- γ′-TiCo$_{3}$, +1.5% biaxial strain in the (110) plane: LDA+SOC calculated energy band gap 0.00 eV
- CuNCO [No. 63]: r2SCAN+rVV10 calculated energy band gap 1.76 eV
- RhPt$_{3}$ [No. 221], +1.2% biaxial strain in the (001) plane: r2SCAN calculated energy band gap 0.00 eV
- Sn2Ge5Te7 [R-3m], -2% uniaxial strain along [0001]: r2SCAN calculated energy band gap 0.00 eV
- KAgO$_{2}$ [No. 47], -2% biaxial strain in the (001) plane: HSE06 calculated energy band gap 2.40 eV
- C$_{4}$H$_{9}$NS$_{3}$ [No. 19]: DD-PBE0 calculated energy band gap 3.91 eV
- silicon(IV) oxide [No. 182], -1% uniaxial strain along [1-100]: TM calculated energy band gap 5.46 eV; vs experiment: unstrained SiO2 (phase not stated): band gap 8.95 eV
- Cr$_{6}$FeCoB$_{4}$ [No. 38], +1.6% biaxial strain in the (001) plane: N12 calculated energy band gap 0.00 eV
- TaMo3S5Te3 [P3m1]: HSE06+D3(BJ) calculated energy band gap 0.00 eV
- RbCsAg$_{2}$Te$_{2}$ [No. 164]: HSE06 calculated energy band gap 1.34 eV
- MgCdHgS$_{3}$ [No. 20]: HSE06 calculated energy band gap 2.12 eV
- BeCuGaSe3 [P1], Cm order with 71% unlike pairs: HSE06 calculated energy band gap 1.79 eV
- Sr$_{3}$PbH$_{2}$ [No. 63]: ωB97X calculated energy band gap 3.86 eV
- EuLiP [P63/mmc]: r2SCAN calculated energy band gap 0.00 eV
- SnSi$_{4}$ [No. 119]: mBJ+SOC calculated energy band gap 0.74 eV
- SrRu$_{2}$Ga$_{5}$ [No. 71], +1.5% shear strain between [010] and [100]: HISS calculated energy band gap 0.00 eV